Simulation summary

crystal  space group  method  result  measured
orthorhombic lithium thiogallate  -  HSE06 hybrid DFT  calculated band gap Eg 4.24 eV  band gap = 4.15 eV
VRhSb  F-43m  r2SCAN meta-GGA  crystal density 8.20 g/cm3; energy above the convex hull of competing phases 3 meV per atom; E_coh 4.66 eV/atom; density of states at the Fermi level 0.59 per eV per atom  -